DFT results

| Compound | Symmetry | Theory | Result |
|---|---|---|---|
| CsRbCu2Se2 | P21/m, No. 11 | r2SCAN+rVV10 | mean atomic volume 33.5 Å^3/atom |
| Ca4PtAg3 | Pm, No. 6 | r2SCAN meta-GGA | single-crystal elastic constant C46 1.3 GPa |